Calculations on CrLaH₆ (space group R-3m, rhombohedral) with HSE06 (remark: not the ground state) yield a calculated band gap of 1.7 eV.

With PET-MAD-S 1.6+D3(BJ) (machine-learned potential), we obtain for AlGaN2 (space group P3m1) (P3m1 order with 50% unlike pairs) a volume of 11 Å³/atom.

Calculations on TaCs₂SBr₅ (space group I4mm, tetragonal) with HSE06 yield an energy of formation of -1.5 eV/atom.

With r2SCAN, we obtain for PtNiTe₁₀ (space group C2/m, monoclinic) (-1% (001) biaxial strain) a longest distance from Ni to its first shell of neighbours of 2.630 Å and a strain normal to the (001) plane of 0.637 %.